compound & space group & case & functional & remark & result & observed \\
\hline
arsenopyrite-type RuSbTe & - & - & vdW-DF3-opt2 & - & calculated VBM–CBM gap 0.7 eV & band gap 0.5 eV \\
La6IrO12 & R-3 & +2.4% uniaxial strain along [0001], other dimensions held & PBEsol & - & magnetization M 0.2 μB/atom & - \\
PdP2O6 & Pmna & - & optB88-vdW & - & calculated minimum vertical band gap 1.928 eV & - \\
LaNdIn2O2 & Imma & - & PBEsol+SOC & - & DOS within ~0.4 eV of E_F 1.276 states/eV per atom; largest local spin magnetic moment μ_spin 2.916 μ_B; largest magnitude of the atomic orbital moment μ_L 2.218 μ_B; LaInO–NdInO mixing energy (P4/nmm endmembers as reference) 5.977 meV/atom & - \\
Cs2Sr2PAs & P4mm & - & PET-OMAD-S (machine-learned potential) & without LO-TO splitting & ω_max(Γ) 189 cm⁻¹ & - \\
V3Mn & Cmmm & - & LDA & - & calculated VBM–CBM gap 0.0 eV & - \\
Li2TlPBr6 & R-3 & - & r2SCAN & - & electron effective mass 0.66 m0 & - \\
Sc5FeTe6 & P-31m & - & r2SCAN & - & volume per atom 25 Å³ per atom & - \\